DFT results

## Sc-Rh-Ga compound Sc2RhGa (Fm-3m), (110) facet
RPBE results
adsorption energy of N by RPBE: -1.14 eV

## LiBiO2 (P4/nmm)
HSE06+D3 results
net magnetic moment: 0.00 μB per atom